First-principles data

Crystal	Space group	Case	Method	Remark	Surface energy γ [J m-2]
Hf4Ru7As6	Im-3m	(321) surface	r²SCAN	-	1.81
Ta2Ti3Cu2O13	C2/c	(100)-oriented surface	r2SCAN+U	-	1.15
InAl3Sb4	I-42m	(211) surface	r2SCAN+rVV10	-	0.78
Al4InN5	Cmc21	(510)-oriented surface	r²SCAN	-	2.15
Al7Cu24Te	Pm-3m	(110)-oriented surface	r²SCAN	-	1.40
indium mononitride (InN)	P42/mnm	(100)-oriented surface	r²SCAN	-	1.05
Al13Fe3	R3c	(10-11)-oriented surface, no spin	r²SCAN	-	1.39
CoNiBe2	Fm-3m	(331) surface, no spin	r²SCAN	-	3.36
MnCo3B2	Fmm2	(111) surface	r²SCAN	-	2.56
PaTlO3	Pm-3m	(110)-oriented surface	r2SCAN+rVV10	-	1.16
Al7P5Se3	P3m1	(21-30) surface	r2SCAN+rVV10	may be polar	1.02
FeSb8B7F64	Pm	(120)-oriented surface	r2SCAN+rVV10	perhaps lowered by a distortion	0.13
titanium diantimonide (TiSb2)	Pnma	(210)-oriented surface	r2SCAN+rVV10	-	0.81
Li17N6H	P31m	(2-1-11)-oriented surface	r²SCAN	may be polar	0.79
GaAl3SbAs3	Pmm2	(122) surface	r²SCAN	-	0.74
ZrOs2	P63/mmc	(0001) surface	r²SCAN	-	2.91
AgCd3PdP3O12	C2/c	(111)-oriented surface	r2SCAN+rVV10	perhaps lowered by a distortion	0.83
MgLi2Se2	P42/nmc	(201)-oriented surface	r2SCAN+rVV10	-	0.52
RuNiP6	C2/m	(010)-oriented surface, no spin	r²SCAN	-	1.18
BiBO3	P21/c	(100) surface	r²SCAN	-	0.24
TaSnBaTlO6	F-43m	(210)-oriented surface	r²SCAN	-	1.14
NiTh2N	Cmcm	(001)-oriented surface, no spin	LDA	-	1.33
BiRu4Zr3	P4/mmm	(001)-oriented surface	r2SCAN+rVV10	-	1.93
PtCo	Cmcm	(111)-oriented surface	r²SCAN	-	1.91
Bi8Ag7As9	P21/m	(001)-oriented surface	r2SCAN+rVV10	-	0.57
Ti3HfO8	Cm	(010)-oriented surface	r2SCAN+rVV10	-	1.01
Li8Mg3Zn3S10	Pmm2	(011) surface	r²SCAN	-	0.63
Ga4GeSiTe4	P3m1	(0001)-oriented surface	r2SCAN+rVV10	-	0.13
Ga7Hf10	P-31m	(20-21)-oriented surface	r²SCAN	-	1.88
tetragonal arsenic anhydride	-	(100)-oriented surface	r2SCAN+rVV10	-	0.94
CdAg3O4	Pm-3n	(111)-oriented surface	r²SCAN	perhaps lowered by a distortion	0.78
Ta3O	C2/m	(310) surface	r²SCAN	-	1.06